Within RPBE on r²SCAN+rVV10 geometries, (0001)-oriented wurtzite Al0.67Sc0.33N between shorted (110)-oriented molybdenum electrodes (8 cation planes thick, ordered alloy with zigzag chains of the rarer cation, bcc Mo strained to fit the film, abrupt single-domain model, with 1/3 H added for each outermost cation at its top interface) (remark: not checked against measurements; such voltages were far off in lab checks, mostly with the wrong sign) is found to have a built-in bias from the top-minus-bottom electron barrier difference at zero electric displacement of 0.00 V.
Within PBEsol on r²SCAN+rVV10 geometries, a short-circuited TiN(111)/Hf0.5Zr0.5O2(001)/TiN(111) capacitor with a polar Pca2_1 film and Ti-terminated electrodes (8 cation planes thick, ordered alloy, rock-salt TiN strained to fit the film, abrupt single-domain model, polarization counted from cubic fluorite, with Nb in place of all the outermost cations and 1/2 O added for each outermost cation at its top interface) (remark: not checked against measurements; such voltages were far off in lab checks, mostly with the wrong sign) is found to have a built-in bias from the top-minus-bottom electron barrier difference at zero electric displacement of 0.84 V.